{"formula": "a-SiO₂ terminated by OH at an areal density of 4.1 nm⁻²", "case": "band of the symmetric N-C stretch of CH3 bonded to N (one mode per cell) at the reacting site after the step O-H* + SiMe3(NMe2) → O-SiMe2(NMe2)* + CH4, computational cell 1.5 nm² in area", "xc": "GGA-PBEsol", "remark": "not checked against measurements; one small patch, and a learned potential made the glass; the product may have lower forms; rough, from few k-points", "per-cell infrared absorption intensity summed over x and y in the surface plane [km/mol]": 340}
{"formula": "(2×1)-reconstructed Si(100) surface with each dimer atom capped by a single H", "case": "band of the N-C stretch of CH2 bonded to C and N (mixed with the N-C stretch of CH3 bonded to N; one mode per cell) at the reacting site after the step Si-H* + Hf(NEtMe)4 → Si-NEtMe* + HfH(NEtMe)3, computational cell 1.2 nm² in area", "xc": "r2SCAN+rVV10", "remark": "not checked against measurements; the product may have lower forms", "integrated IR absorption intensity per cell, polarised along the surface normal [km/mol]": 2.0}